Simulation summary

compound, space group, case, method, substitution energy E_sub [eV]
trigonal CrTi2MoN4, No. 156, "iron incorporated on the chromium sublattice, 1 in 4", PBEsol, 1.6